Computed values

RP-structured Ba₄Ti₃O₁₀, (001) film at -2% biaxial strain, space group Fmm2, the ideal Ruddlesden-Popper cell's axes a ≤ b by PBEsol (remark: the same calculation in PBEsol on the r2SCAN+rVV10 structure missed its lab check) => ion-clamped dielectric constant in the a direction 6.07, ε_∞ (E ∥ b) 6.07, c-axis electronic dielectric constant 5.70